First-principles data

Zr2TiRuN4(010) surface (P21/m), film thickness 8.0 Å by r2SCAN -> mean distance to the nearest neighbour 2.048 Å, distance between the film's outermost nuclei 6.679 Å, shortest distance between two atoms 1.930 Å